Formula; Space group; Method; Remark; Formation energy referenced to the C2/m phases of PbSn5Se6 and PbSn5S6 [meV/atom]
PbSn5SeS5; P1; PBE0-1/3; doubtful: it includes the strain energy of another functional's geometry; 1.973